Computed values

α-cristobalite SiO2(101) with 4.9 single silanols per nm², reaction O-H* + Ni(dmap)2 → O-Ni(dmap)* + Hdmap (first ligand exchange; dmap = 1-dimethylamino-2-propoxo), 1.63 nm² cell by r2SCAN+rVV10 (remark: this method missed its lab check on barriers; a lower path may exist; a spin crossing wasn't calculated) -> Ea from the adsorbed state 0.34 eV, ETS relative to separated reactants -1.46 eV, reverse barrier from the adsorbed products 0.21 eV, overall barrier height, largest energy difference between any state and a later, higher one, counting desorption 1.70 eV
Ge(100)-(2×1), with one F on each dimer atom, etch step (*Ge)2(*GeF)GeF + Br2(g) → (*Ge)2GeBrF + *GeBrF (Br2 breaking the Ge-Ge dimer bond), 1.28 nm² cell by r2SCAN+rVV10 (remark: this method missed its lab check on barriers; a lower path may exist; a state is metallic, and so sensitive to the k-mesh; its electronic state is in doubt) -> Ea (from the adsorbed state) 0.63 eV, TS energy relative to isolated reactants 0.32 eV, energy barrier for the reverse reaction 3.25 eV, overall reaction barrier, taken as the greatest climb from any state to one after it 0.63 eV
H-Si(100) surface (2×1, 1 H on each dimer atom), etch step (*O)(*Si)(*SiH)SiH + HCl(g) → (*O)(*SiH)SiHCl + *SiH (HCl breaking the Si-Si back bond; O inserted in one of its back bonds), 1.18 nm² cell by RPBE//r2SCAN+rVV10 (remark: r2SCAN+rVV10 missed its lab check on barriers) -> Ea (from the adsorbed state) 1.67 eV